When a (100) slab of SnMgK2Te4 in I-42m, tetragonal (17.1 Å thick film) is calculated with r2SCAN, the surface energy σ is 0.20 J/m^2.